Calculated properties

Crystal  Space group  Theory  DMC correction to the cohesive energy [eV atom⁻¹]
Ca4AsBr5  Cmmm, No. 65  diffusion Monte Carlo on cohesion (with LDA's fixed nodes, against r2SCAN)  -0.06
Sb4SiSe8  F-43m, No. 216  diffusion Monte Carlo on cohesion (with LDA's fixed nodes, against r2SCAN+rVV10)  -0.20